First-principles data

| compound | space group | case | functional | remark | result |
|---|---|---|---|---|---|
| AlBAs2 | P-4m2 | -2% biaxial strain in the (100) plane | WC | - | energy relative to the unstrained cell 10.60 meV/atom; mean in-plane stress, positive in tension -4.673 GPa |
| Br8MgPb2Zn | C2/m | -3% [010] uniaxial strain | rVV10 | - | energy relative to the unstrained cell 3.192 meV/atom; uniaxial stress, positive in tension -1.135 GPa |
| Sn3Si5GeC3 | Cm | +3% biaxial strain in the (001) plane | r²SCAN | - | energy relative to the unstrained cell 24.09 meV/atom; mean in-plane stress, positive in tension 6.653 GPa |
| gallium tantalate | Cmmm | +3% [100] uniaxial strain | r²SCAN | - | energy relative to the unstrained cell 16.17 meV/atom; uniaxial stress, positive in tension 15.71 GPa |
| Ag2HfLiNaS4 | P-42m | (001) in-plane biaxial strain of +2% | PET-OMat-S (machine-learned potential) | - | energy relative to the unstrained cell 4.116 meV/atom; mean in-plane stress, positive in tension 1.269 GPa |
| AlB2-type magnesium diboride | - | +1.5% [11-20] uniaxial strain | PET-OMAD-S (machine-learned potential) | - | energy relative to the unstrained cell 2.856 meV/atom; uniaxial stress, positive in tension 6.460 GPa |
| CaNa2SSnTe3 | Cm | (100) in-plane biaxial strain of +1% | r²SCAN | - | energy relative to the unstrained cell 0.710 meV/atom; mean in-plane stress, positive in tension 0.305 GPa |
| AuPd2V | P4/mmm | -1.5% [100] uniaxial strain | HSE06 | doubtful | energy relative to the unstrained cell 0.494 meV/atom |